First-principles data

Crystal; System; Theory; Remark; Energy change on moving the solute from a substitutional site in bulk Cu to the segregation site [eV]
Al impurity at the Σ9 (221)[1-10] symmetric tilt grain boundary in face-centered cubic Cu; on a Cu site at a distance of 3.4 Å from the grain boundary plane, 1 solute atom per 0.77 nm² of boundary; r²SCAN; this method missed its lab check; 0.04